First-principles data

Within PBEsol, orthorhombic KIn2Cl3 (#71) (remark: doubtful) is found to have an electron effective mass of 0.49 m0.

orthorhombic Ge3Si11 (#44) (at 1.5 gigapascals) was studied in GFN1-xTB (tight binding), where its theoretical E_gap equals 0.3 eV.